Simulation summary

Crystal & Space group & Method & Result \\
\hline
Ag2FeF5 & Immm & r2SCAN+U & vibrational free energy (298 K) -9 meV/atom \\
PSb$_{3}$Sn$_{2}$Zn$_{2}$ & C2, no. 5 & r2SCAN+rVV10 & vibrational free energy (200 K) -2 meV/atom \\